First-principles data

Q: What does r²SCAN give for TaTi3Si4 (space group Pm)?
A: The λ is 0.379 and the 300 K electron mean free path is 5.892 nm.

Task: estimate the PBEsol result for CuMoTi (space group #129) (biaxial ε∥ = -0.75%, (100) plane).
Answer: λ 0.265 and 300 K electron mean free path 10.14 nm

Task: estimate the r²SCAN result for ordered W₁.₅Mo₀.₅Co (space group #42).
Answer: λ 0.915 and 300 K electron mean free path 1.784 nm

Q: What does r²SCAN give for Cu₃Ir (space group #47)?
A: The λ is 0.428 and the 300 K electron mean free path is 8.845 nm.

Q: What does r²SCAN give for Al₆CuRu (space group #65)?
A: The λ is 0.492 and the 300 K electron mean free path is 8.645 nm.

Task: estimate the r²SCAN result for ZnAl (space group #8) (using the AlCu cell parameters).
Answer: λ 0.450 and 300 K electron mean free path 14.22 nm

Q: What does r²SCAN give for Cu₄CdCa (space group #216)?
A: The λ is 0.378 and the 300 K electron mean free path is 8.721 nm.

Q: What does r²SCAN give for 211 MAX phase AlV₂C (biaxial ε∥ = -1.5%, (10-10) plane)?
A: The λ is 0.322 and the 300 K electron mean free path is 7.484 nm.

Task: estimate the PBEsol result for V3Ru (space group Cmcm).
Answer: λ 0.253 and 300 K electron mean free path 11.44 nm

Task: estimate the r²SCAN result for delafossite CoPdO₂ (space group #166) (shear strain of +1.2% between the [11-20] and [1-100] directions).
Answer: λ 0.061 and 300 K electron mean free path 49.26 nm

Q: What does r²SCAN give for AuLaSi (space group #51)?
A: The λ is 0.636 and the 300 K electron mean free path is 4.079 nm.

Q: What does r²SCAN give for ZnIr₂Y₃ (space group #123) (remark: doubtful)?
A: The λ is 0.291.

Q: What does r²SCAN give for MoVP₂ (space group #25) (superlattice period 3 + 3)?
A: The λ is 0.317 and the 300 K electron mean free path is 5.400 nm.

Q: What does r²SCAN give for AlV₂ (space group #63)?
A: The λ is 0.500 and the 300 K electron mean free path is 2.598 nm.

Q: What does r²SCAN give for Ti₂TaHfN₄ (space group #25) (using the HfZrTi₂N₄ cell parameters)?
A: The λ is 0.622 and the 300 K electron mean free path is 3.894 nm.

Task: estimate the r²SCAN result for ZnCu₄Hf (space group #216) (remark: doubtful).
Answer: λ 0.105 and 300 K electron mean free path 24.68 nm